Crystal & Symmetry & Case & Method & Remark & Result \\
\hline
CoNb$_2$ & P-3m1, trigonal & with the lattice vectors of Nb$_2$Ru & LDA (VWN) & - & net magnetization 0.35 Bohr magnetons per atom \\
Nb3FeCu & Fmmm & -0.75% biaxial strain in the (001) plane & r²SCAN & - & a-axis length 5.230 Å; cell length b 8.440 Å; c 14.32 Å; density 8.364 g/cm3; average nearest-neighbor distance ⟨d$_{NN}$⟩ 2.456 Å; minimum first-shell distance around Nb 2.484 Å \\
CoCuIn$_2$Ni$_2$ & P3m1, trigonal & +3% biaxial (0001) strain at constant perpendicular cell length & PBEsol+DMFT & - & maximum long-time d-shell magnetic moment in the paramagnetic phase 0.649 μ_B; highest instantaneous on-site magnetic moment of the d electrons 1.495 μ_B; mass enhancement m*/m 1.827 \\
InNi$_8$ & I4/mmm, tetragonal & FM ordering & r²SCAN & - & volume 11.5 Å³ per atom \\
MnAl2TiO6 & R3 & - & PBEsol+DMFT & not the ground state & maximum long-time d-shell magnetic moment in the paramagnetic phase 4.820 μ_B; highest instantaneous on-site magnetic moment of the d electrons 4.838 μ_B \\
AgNb$_4$Ru$_5$ & C2/m, monoclinic & - & HSE06 & - & electronic density of states near the Fermi level (within about 0.2 eV) 0.391 states/eV per atom \\
NiPd4In & Cmmm & at 3 GPa & r2SCAN+rVV10 & - & electronic density of states near the Fermi level (within about 0.2 eV) 0.660 states/eV per atom; DOS spin polarization near E$_F$ -46.43 %; highest spin magnetic moment among all atomic sites 0.838 μ_B \\
Co$_2$Fe$_5$ & C2/m, monoclinic & - & mBEEF & doubtful: it includes the strain energy of another functional's geometry & formation energy -0.14 eV per atom \\
Mg$_4$N$_2$Se & Cmcm, orthorhombic & - & r²SCAN & - & electron effective mass 0.19 m_e \\
Ga$_2$MnNiSr & C2, monoclinic & - & PBEsol & - & average of the 4 shortest interatomic distances from the Ga site 2.428 Å \\
CaFeSb2O6 & R3 & - & HSE06 & doubtful: the run may have ended in a false, metastable or unconverged electronic or spin state & calculated bandgap 0.00 eV \\
MgNi$_2$Zr & P4/mmm, tetragonal & P4/mmm chemical order, 33% hetero-pairs & PBEsol & - & calculated bandgap 0.00 eV \\
Zr4In2AlGa & Cmmm & -2% biaxial strain in the (001) plane & optB88-vdW & doubtful: the average over energy may be far from the value at the Fermi level itself, and can even change the other way & electronic density of states near the Fermi level (within about 0.4 eV) 0.677 states/eV per atom \\
Nb$_9$Ti & P4/mmm, tetragonal & - & PBEsol & - & electronic density of states near the Fermi level (within about 0.2 eV) 1.612 states/eV per atom \\
CdHg$_3$S$_2$Te$_3$Zn & Pm, monoclinic & under biaxial strain of +1% in the (001) plane & MACE-MPA-0 (machine-learned potential) & - & volume 31.8 Å³ per atom \\
Nb$_2$O$_6$Pd & C2/m, monoclinic & with the lattice vectors of CuNb$_2$O$_6$ & PBEsol & doubtful: the gap is so narrow that the bands may be crossed or inverted & calculated bandgap 0.09 eV \\
Co$_3$Fe$_3$MnNi & Pmm2, orthorhombic & with the lattice vectors of MnFe$_3$Pt$_3$Ni & PBEsol & - & net magnetization 2.16 Bohr magnetons per atom \\
K2Mg2SbBi & Pmma & - & rSCAN & doubtful: it includes the strain energy of another functional's geometry & energy relative to the ordered P4mm structure -0.377 meV per atom \\
Au$_2$Ga$_2$Mg$_2$Sc & R-3m, rhombohedral & - & HSE06 & doubtful: it includes the strain energy of another functional's geometry & formation energy -0.57 eV per atom \\
tricalcium tungstate & Fm-3m, cubic & pressurized to 3 GPa & r²SCAN & doubtful & directionally averaged hole effective mass (harmonic mean) 1.495 m_e \\
GaIn$_3$PdSr & Cm, monoclinic & uniaxial strain ε = -1% along [010] & PBEsol & - & electronic density of states near the Fermi level (within about 0.4 eV) 0.383 states/eV per atom; strain energy E$_s$ 0.629 meV per atom; axial stress under uniaxial loading (tensile positive) -0.807 GPa \\
C$_2$PbSi & Pmm2, orthorhombic & pressurized to 0.5 GPa & rev-vdW-DF2 & doubtful & average electron speed at the Fermi level 7.077 10⁵ m/s \\
In3GaSe4 & R3m & +2% biaxial strain in the (0001) plane & rev-vdW-DF2 & - & strain energy E$_s$ 4.928 meV per atom; average in-plane stress (σ$_{xx}$ + σ$_{yy}$)/2 (tensile > 0) 1.386 GPa \\
chromium nitride & I4/mmm, tetragonal & under biaxial strain of +2% in the (110) plane & r²SCAN & - & out-of-plane strain normal to (110) -0.586 % \\